Simulation summary

Formula & System & Functional & Remark & Vacuum level at the polarization's positive face minus that at its negative face [eV] \\
\hline
substrate-free ZrO$_{2}$ film with a thickness of 8 cation layers, cut parallel to the (011) plane of the polar Pca21 crystal & polar axis c, with 1 HCl taken up on each face per 38 Å² cell & PBEsol on r²SCAN+rVV10 geometries & not checked against measurements; it may have no barrier to the lower form; sensitive to the arrangement of H; only metastable & -1.65 \\
substrate-free Hf$_{0.5}$Zr$_{0.5}$O$_{2}$ film with a thickness of 8 cation layers, cut parallel to the (011) plane of the polar Pca21 crystal & polar axis c, Hf and Zr in alternate planes, with 1 × (O replaced by N on the positive face and H⁺ added on the negative face) per 37 Å² cell & HSE06 on r²SCAN+rVV10 geometries & not checked against measurements; sensitive to the arrangement of H & 0.33 \\
5-cation-layer unsupported (011) slab of polar Pmn2_1 HfO$_{2}$ & indexed on a 3.4 × 5.1 × 3.8 Å cell, with 4 H2O taken up on each face per 43 Å² cell, faces named by its polarization as cut & r²SCAN+rVV10 & not checked against measurements; the film left that phase as it relaxed, and what it became depends on the search; some molecules are loosely bound and turn easily; sensitive to the arrangement of H & 0.90 \\